Calculated properties

Formula, Symmetry, System, Method, Remark, Result
"freestanding Hf0.5Zr0.5O2 membrane with (011) faces and 8 cation layers, derived from the monoclinic P21/c polymorph", -, "alternating Hf and Zr planes, 1 HCl adsorbed per 38 Å² cell on each surface", one-shot HSE06 on r2SCAN+rVV10 orbitals and geometries, this method missed its lab check; sensitive to the arrangement of H; the k-mesh can miss a band edge, bulk-based ionization potential (IP) of the surface with higher E_vac 8.76 eV; ionization energy from the bulk VBM at the surface with the lower vacuum level 8.67 eV
amorphous In-Ga-Zn oxide (In:Ga:Zn = 3:2:1), -, "Ga atom (neighbours O at 1.83, 1.88 and 1.89 Å; H at 1.64 Å; nearest metal In at 3.08 Å; 1.64 Å from the defect) at an O vacancy holding two H (charge +2; as one H on metal and a hydroxyl; the missing O was bonded to 2 In and 2 Ga; nearest metals Ga at 1.7 Å, In at 2.3 Å, In at 2.4 Å, Ga at 2.6 Å and In at 3.5 Å)", r2SCAN meta-GGA, such values missed their lab check; a learned potential made the glass, ⁷¹Ga quadrupolar coupling constant C_Q -17.9 MHz; quadrupolar asymmetry parameter η_Q 0.60
bare Pt(111), -, "ordered monolayer of the carboxylic acid C12H24O3 (R-COOH → RCOO* + ½ H2, R = 11-hydroxyundecyl), 4.28 molecules per nm², 2 per cell", rev-vdW-DF2, this kind of calculation missed its lab check; such changes were mostly too negative, work function change upon coating -2.45 eV
zero-bias MIM junction of FE HfO2(001) (Pca2_1) with W(110) on both sides, -, "8 cation planes thick, bcc W strained to fit the film, abrupt single-domain model, polarization counted from cubic fluorite, with 1 O removed for each outermost cation at its top interface", PBEsol on r2SCAN+rVV10 geometries, "not checked against measurements; such voltages were far off in lab checks, mostly with the wrong sign", "built-in potential V_bi (n-type Schottky barrier at the top electrode minus that at the bottom, at D = 0) -0.72 V"
inward hopping of O atoms at the stepped (211) facet of Rh, -, "O overlayer of areal density 9.9 nm⁻² (7 atoms per cell), most weakly held atom penetrating from its optimal site no more than 2.15 Å beneath the surface to its optimal site 2.15 to 4.3 Å beneath it, remainder left adsorbed", r2SCAN+rVV10 on rescaled rev-vdW-DF2 geometries, "not checked against measurements; the slab may have a lower magnetic state; metastable, as a structure with another adatom moved lies lower; a whole plane shifted sideways, so it may depend on the slab's size; a lower route may have been missed; not the effective barrier, as the route passes a lower minimum that would trap the atom", "energy of the saddle point relative to the starting site, without zero-point energy 2.09 eV"
O-on-N substitution close to the Al2O3/GaN(0001) heterointerface, -, "in the GaN, 0.9 Å away from interface 1 with Al2O3, gallium face (0001)", HSE06 hybrid DFT, one site in one model; a metastable level; this method missed its lab check, "E_t − E_v (0/-1), GaN 2.80 eV"
wurtzite GaN, P63mc, "Mn on Ga's site next to S on N's site, in its lowest form at each charge", HSE06 hybrid DFT, the pair may not be bound; a doubtful electronic state; not checked against measurements, "E_f(strained) − E_f(unstrained) for q = +2 at E_F = E_VBM, hydrostatic ΔV/V_0 = -1.5% 226 meV; ΔE_form (-2% biaxial strain, (001) plane, q = +2, E_F at VBM) 512 meV; ΔE_form (+2% biaxial strain, (001) plane, q = +2, E_F at VBM) -419 meV; strain-induced shift in formation energy for the lowest-energy defect orientation, uniaxial stress along [100], -1% strain, q = +2, E_F = E_VBM 141 meV; strain-induced shift in formation energy for the lowest-energy defect orientation, uniaxial stress along [100], +1% strain, q = +2, E_F = E_VBM -74 meV"
bixbyite In2O3, "Ia-3, no. 206", "N_{O}–V_{O} complex, total magnetization (μB): 1 for q = +2, 0 for q = +1, metastable minimum for q = +2", r2SCAN meta-GGA, one charge is never the lowest (negative U); such energies were too low in their lab check, "vertical transition energy for radiative electron capture, initial charge state +2 0.63 eV"
α-cristobalite SiO2(101) with 4.9 single silanols per nm², -, "reaction Si-O-H* + AlMe3 → Si-O-AlMe2* + CH4 (next cycle's ligand exchange; following O-H* + SiCl4 → O-SiCl3* + HCl and then O-SiCl3* + H2O → O-SiCl2(OH)* + HCl and then O-SiCl2(OH)* + H2O → O-SiCl(OH)2* + HCl and then O-SiCl(OH)2* + H2O → O-Si(OH)3* + HCl; the grafted Si is bonded to one O of the surface), 1.63 nm² cell", transition-state theory on RPBE//r2SCAN+rVV10, r2SCAN+rVV10 missed its lab check on barriers, "log_10 r for barrier crossing from the gas phase (r in s⁻¹ per unoccupied site, p = 1 Torr, T = 400 °C) -0.3; lg(k/s⁻¹) for passage over the barrier from the adsorbed state at 100 °C 9.0; lg(k/s⁻¹) for passage over the barrier from the adsorbed state at 200 °C 9.9; lg(k/s⁻¹) for passage over the barrier from the adsorbed state at 300 °C 10.5; lg(k/s⁻¹) for passage over the barrier from the adsorbed state at 400 °C 10.9"
"the aqueous cleavage of the Si-H bond of Si(OH)-H on an edge of a ten-atom cage cut from silicon and capped with H, as on a (100) face (a cluster model of silicon) by HF with H3O⁺", -, "3 further explicit waters, etchant at 1 mol/L, its parts already together, an alternative to the lowest path found, associative path", PBE0-D3(BJ)/SMD//B3LYP-D4, this method missed its lab check, largest free energy barrier at 25 °C measured from the reactants or any preceding minimum 74.4 kJ/mol
diamond cubic Si, -, "Cd_{Si}, total spin moment of 1 μB in the -1 charge state and 0 μB in the -2 charge state", HSE06 hybrid DFT, such values missed their lab check, emission FWHM at 0 K for electron capture in charge state -1 0.13 eV
Sc-doped polar orthorhombic ZrO2 (Pca2₁) with Sc on 12.5% of cation sites and charge-compensating vacancies on 3.12% of O sites, -, "0% biaxially strained (001) film, disorder represented by a single Zr28Sc4O62 SQS, concerted polarization flip along the tetragonal pathway", r2SCAN+rVV10, -, V/N_cation at the transition state 33.73 Å^3; computed band-gap energy (at the transition state) 4.2 eV
Rh2Si, Pnma, "Co2Si-type structure, axes b < a < c, in tension along [001], other stresses relaxed", r2SCAN meta-GGA, -, elastic strain energy per atom under a tensile strain of 1% 0.6 meV/atom; elastic strain energy per atom under a tensile strain of 2.5% 3.9 meV/atom; elastic strain energy per atom under a tensile strain of 5% 14.7 meV/atom; elastic strain energy per atom under a tensile strain of 7.5% 31.1 meV/atom; elastic strain energy per atom under a tensile strain of 10% 50.8 meV/atom; elastic strain energy per atom under a tensile strain of 12.5% 71.4 meV/atom
bilayer of BiTeI (Te-Bi-I from the bottom) midway between AbC AcB and AbC BaC stacking, -, "anion positions in capital letters, lowest atomic plane first", DFT-LDA, not checked against measurements, energy referenced to the AbC AcB stacking order 22.05 meV per unit cell; interlayer distance between facing atomic planes 3.190 angstrom; change in electrostatic potential from the bottom vacuum to the top vacuum -632.3 mV
amorphous In-Ga-Zn oxide (In:Ga:Zn = 10:1:1), -, "O atom (bonded to 4 In at 2.09 to 2.30 Å), defect-free, quenched sample 7", r2SCAN meta-GGA, such values missed their lab check; a learned potential made the glass, NQCC C_Q for ¹⁷O 2.39 MHz; quadrupolar asymmetry parameter η_Q 0.65
the reaction MoOCl4* + Si* → MoOCl3* + SiCl* on Si-terminated Mo3Si(110) precovered with 8.9 Si per nm², -, 1.35 nm² cell, optB88-vdW//rev-vdW-DF2, "the same calculation in rev-vdW-DF2 missed its lab check on clean surfaces' barriers; only an estimate, as no saddle converged; it binds differently on the clean surface", "change in apparent activation energy relative to the clean surface, both measured from the gas phase 1.00 eV"
hydroxylated anatase TiO2(001) at a terminal OH coverage of 4.7 nm⁻², -, "Cl atom (bonded to Hf, and to Ti of the surface; one of 3 alike) of intact adsorbed HfCl4, adsorbate coverage of 0.78 per nm²", HSE06 ΔSCF on r2SCAN+rVV10 geometries, not checked against measurements; the real surface's full reconstruction is left out, Cl 2p3/2 binding energy shift relative to Cl bonded to Hf in gas-phase HfCl4 -1.80 eV
bare monoclinic ZrO2(-111), -, "Ga atom (bonded to 3 C, and to O of the surface) of intact adsorbed GaEt3, coverage 0.75 per nm²", HSE06 ΔSCF on r2SCAN+rVV10 geometries, not checked against measurements, Ga 2p3/2 core-level binding-energy shift relative to Ga bonded to 3 C in gaseous GaEt3 -1.86 eV
InAlP2 (P-4m2) with Mg on 12.5% of the Al sites (1.4×10²¹ cm⁻³), -, "ordered alloy, periodic array of neutral dopants, at the undoped r2SCAN lattice", r2SCAN meta-GGA, the same calculation in HSE06 missed its lab check, rigid-band optical mass change on switching on spin-orbit coupling (undoped host at the same hole concentration) 4 %
reaction Al(acac)Cl* → Al(acac)* + Cl* on Al/Cu-terminated η2-CuAl(001) (axes b < c < a), -, acac: acetylacetonate, rev-vdW-DF2, this method missed its lab check, forward activation barrier from the adsorbed reactant 0.63 eV
diamond (C), -, "Be_{C}–Ge_{C} complex, charge -1, spin 1/2, about C3v symmetry, nucleus: C with 3 C at 1.51 to 1.52 Å and 1 Ge at 1.80 Å, 1.8 Å from the atom with the most spin, mean of 3 alike", HSE06 hybrid DFT, -, ¹³C isotropic hyperfine parameter a_iso 10.5 MHz; anisotropic ¹³C HFC A_aniso (A∥ = A_iso + 2A_aniso) 2.91 MHz; spin-up minus spin-down electron count in the atom's Voronoi cell 0.024 electrons; N_s↑ − N_s↓ in the atom's PAW sphere 0.002 electrons; site-projected net spin of p character (PAW sphere) 0.011 electrons
the reaction Si2H6* → SiH3SiH2* + H* on Mo(110) precovered with 2.3 acac per nm², -, "1.75 nm² cell, acac: acetylacetonate", RPBE//rev-vdW-DF2, an adsorbed state may be short-lived; the layer has a lower arrangement that the search missed; further bonds break past the saddle, activation energy of the reverse reaction from the separately adsorbed products 1.29 eV
diffusion of the Ru vacancy along the coincidence interface of RuAl(110) with O-terminated α-quartz SiO2(0001), -, "10:6 supercell match, relative rotation 0°, with the strain (1.1% and -1%) applied to SiO2", DFT (PBEsol), the same calculation in r2SCAN missed its lab check; an idealized interface; not relaxed in its magnetic state; the interface was relaxed in a higher electronic state, "migration activation energy E_a,m parallel to [001] 5.07 eV"
In-Zn-O in the amorphous phase (In:Zn at. ratio 2:1), -, "O atom (bonded to 2 In and 2 Zn; 3.24 Å from the defect) at an O vacancy (charge 0; the missing O was bonded to 3 In; nearest metals In at 1.9 Å, In at 2.0 Å, In at 2.5 Å, Zn at 3.0 Å and Zn at 3.1 Å)", HSE06 on r2SCAN geometries, such values missed their lab check; a learned potential made the glass, NQCC C_Q for ¹⁷O -2.95 MHz
nitrogen on the oxygen site near the interface of a-Al2O3 on a-InGaZnO4, -, "6.6 Å deep in the a-InGaZnO4 layer measured from interface 2, bonded to 2 Ga, 1 In and 1 Zn", HSE06 hybrid DFT, one site in one model; the glass itself may hold the carrier; includes a wider rearrangement of the stack; not converged with the cell's size; an unsure charge correction; this method missed its lab check, defect level (+5/-1) above E_V of a-InGaZnO4 2.03 eV; depth of the (+5/-1) defect level below the conduction band edge of amorphous InGaZnO4 0.60 eV; defect level (+5/-1) above E_V of a-Al2O3 1.96 eV; depth of the (+5/-1) defect level below the conduction band edge of amorphous Al2O3 3.47 eV
Si3N4 on the polar faces of GaN, -, "N vacancy (charge +3; 3.7 Å into the amorphous Si3N4 from the interface at the Ga face (0001) of GaN; nearest its centre are N at 1.5 Å, H at 1.6 Å and Si at 2.1 Å) in a stack", PBEsol on HSE06 geometries, atoms' shifts narrowly missed their lab check; one small model of the interface; includes a wider rearrangement of the stack; a bond of the stack has broken; a lower structure may be missing, "defect-induced N 1s core-level binding energy shift (initial-state approximation, single atom at 2.8 Å from the defect centre, 2nd highest in value of 3 groups there) 0.58 eV; defect-induced initial-state N 1s binding-energy shift for one atom 2.8 Å from the defect center (highest value among 3 site types at that distance) 1.26 eV; defect-induced initial-state N 1s CLS of a single atom at 2.9 Å from the centre of the defect 0.96 eV; defect-induced initial-state Si 2p CLS of a single atom at 3.0 Å from the centre of the defect 1.06 eV; defect-induced initial-state N 1s CLS of a single atom at 3.1 Å from the centre of the defect 0.93 eV; defect-induced initial-state N 1s CLS of a single atom at 3.2 Å from the centre of the defect 2.51 eV"
TiRuP, "P-62m, no. 189", "single-crystalline, (0001) top surface, in-plane current with I ⟂ [11-20], specularity parameter p = 0 at all surfaces", RPBE + a Boltzmann size-effect model, not checked against measurements; its bulk resistivity comes from a calculation that missed its lab check; the phonons aren't converged; the lattice has imaginary phonons at 295 K in one or more functionals; the mean free path is too short for Boltzmann transport to be reliable, "ρ_film (5 nm, 295 K) 837 uOhm cm; ρ_film (10 nm, 295 K) 818 uOhm cm; ρ_film (20 nm, 295 K) 808 uOhm cm"
TaAs, I41md, "free-standing 4.1 nm thick (001) film, 28 atomic layers, unlike faces with the top one Ta-terminated, 300 K, current along the more conductive in-plane <100> axis", r2SCAN meta-GGA, "not checked against measurements; the relaxation wasn't fully converged; magnetic here, unlike the bulk, perhaps spuriously; its moments are unsure", "ballistic conductance per unit width 7.92 G₀/nm; specific ballistic conductance G_b/A 0.150 ×10¹⁵ S/m²; ballistic conductance per area normalized to the bulk value 3.66; relative conductivity σ/σ_bulk (constant-τ approximation, same τ for both) 2.65; majority-spin ballistic conductance fraction G_maj/(G_maj + G_min) 45 %"
bare monoclinic HfO2(-111), -, "I atom (in I3Si; bonded to Si) of reacted SiI4 (split into I3Si (on Hf and O) and I (on Hf)), coverage 0.76 per nm²", PBEsol ΔSCF on r2SCAN+rVV10 geometries, not checked against measurements; other products may be lower, I 3d5/2 binding energy shift relative to I bonded to Si in gas-phase SiI4 -0.60 eV
V_Ga near the interface of pseudomorphic Al0.5Ga0.5N on GaN(0001), -, "1.0-Å depth in Al0.5Ga0.5N relative to interface 2, where Al0.5Ga0.5N meets the (000-1) N-face of GaN, 4 bonds to N", r2SCAN meta-GGA, one site in one model; shallow levels aren't counted, "equilibrium charge state with E_F = E_VBM of GaN 0.00 e; q(E_F = E_CBM), GaN -3 e"
RuSi, "Pm-3m, no. 221", "vacancy-mediated migration of Sn, initial Sn substitution on the Ru sublattice with an Ru vacancy, most stable pair places Sn on a Si site, chemical-potential bounds set by the pure elements or zero vacancy formation energy, no other compounds considered", RPBE on r2SCAN geometries, the same calculation in r2SCAN missed its lab check; may not be converged with the cell's size; an upper bound; diffusion in real samples may be far faster, Q with thermal equilibrium vacancies (Ru-rich limit) 3.66 eV; Q with thermal equilibrium vacancies (Si-rich limit) 3.19 eV
HF2⁻-induced Si–H bond rupture in SiH(SiH3)(OH)-H (a molecular model of silicon) in aqueous media, -, "3 added explicit waters, c(etchant) = 1 mol/L, along the associative path", DLPNO-CCSD(T)/CBS//B3LYP-D4 plus ωB97M-V/SMD solvation, this method missed its lab check, "free energy of the pre-reaction complex with respect to the isolated reactants at 25 °C 21.8 kJ/mol; relative Gibbs energy of TS1 (Si-F formation, 25 °C, separated reactants taken as zero) 61.3 kJ/mol; Gibbs free energy of the intermediate (adduct) relative to the separated reactants at 25 °C 33.4 kJ/mol; ΔG(TS2, Si–H cleavage + H transfer) vs. separated reactants at 25 °C 58.8 kJ/mol; ΔG(separated reactants → product complex) at 25 °C -81.5 kJ/mol"